orthorhombic AsNO in I212121, no. 24 (lattice parameters set to PNO values) was studied in r2SCAN-L, where its theoretical E_g equals 2.58 eV.
Within rev-vdW-DF2, SnPb3O6 in R3 is found to have a modulus of rigidity (Hill average) of 24.81 GPa, a Young's modulus E in the Hill approximation of 64.72 GPa, an elastic constant C11 of 150.7 GPa, an elastic constant C12 of 79.50 GPa and an elastic constant C13 of 45.26 GPa.
Within HSEsol, orthorhombic RhPt5 intermetallic in Cmmm, no. 65 is found to have a volume per atom of 14.5 Å^3/atom.
Within PBEsol+DMFT, cubic Ba2TiTaO6 (barium titanium tantalum oxide) in Fm-3m, no. 225 (at p = 3 GPa) is found to have a theoretical E_g of 0.00 eV.
triclinic C20H19NO4 in P-1, no. 2 (-3.6% (010) biaxial strain, out-of-plane dimension fixed) was studied in r2SCAN+D3(BJ) (remark: doubtful), where its hole effective mass (harmonic mean over directions) equals 3.412 m₀.
Within r2SCAN, tetragonal CuMoFe2Pt4 intermetallic in P4/mmm, no. 123 (+1.5% biaxial strain parallel to (001)) is found to have a net spin moment of 0.94 Bohr magnetons per atom.
monoclinic NaP3O8 in C2/m, no. 12 (-3% [001] uniaxial strain) was studied in HSE06, where its theoretical E_g equals 6.81 eV.
rhombohedral MnZrO3 (manganese zirconium oxide) in R3c, no. 161 (+1.5% biaxial strain parallel to (0001)) was studied in MS2, where its largest atomic spin magnetic moment equals 4.449 μ_B.